Calculated properties

Task: estimate the r²SCAN-D4/SMD//B3LYP-D4 result for HF-mediated Ga–N bond scission in aqueous [Ga(OH)<sub>3</sub>–NH<sub>2</sub>]⁻ (cluster model for GaN in alkaline media) (3 additional explicit water molecules, 1 M etchant, pathway in which the metal first binds the incoming group) (remark: this method missed its lab check; includes the metal's uptake of water; the metal may hold too few waters).
Answer: Gibbs energy of the reactant complex relative to the separated reactants (25 °C) -67.8 kJ/mol, Gibbs energy of the first transition state relative to the separated reactants (Ga-F forms, 25 °C) -58.9 kJ/mol, Gibbs energy of the intermediate relative to the separated reactants (with the bond whole and a new group other than water on the metal, 25 °C) -86.9 kJ/mol, Gibbs energy of the second transition state relative to the separated reactants (Ga-N breaks, 25 °C) -64.7 kJ/mol and Gibbs energy of the product complex relative to the separated reactants (25 °C) -70.6 kJ/mol

Task: estimate the PBE0-D3(BJ)/SMD//B3LYP-D4 result for the aqueous oxidation of the Si-Si bond of Si(OH)F-Si on an edge of a ten-atom cage cut from silicon and capped with H, as on a (100) face (a cluster model of silicon) by peracetic acid (with 3 extra water molecules treated explicitly, 1 mol L⁻¹ etchant, oxidation via a multistep mechanism) (remark: this method missed its lab check).
Answer: Gibbs energy of the reactant complex relative to the separated reactants (25 °C) 13.1 kJ/mol, Gibbs energy of the first transition state relative to the separated reactants (Si-O forms and H transfer, 25 °C) 49.2 kJ/mol, Gibbs energy of the intermediate relative to the separated reactants (adduct, 25 °C) 41.1 kJ/mol, Gibbs energy of the second transition state relative to the separated reactants (Si-O forms, Si-Si breaks, O-O breaks and H transfer, 25 °C) 62.0 kJ/mol and Gibbs energy of the product complex relative to the separated reactants (25 °C) -484.9 kJ/mol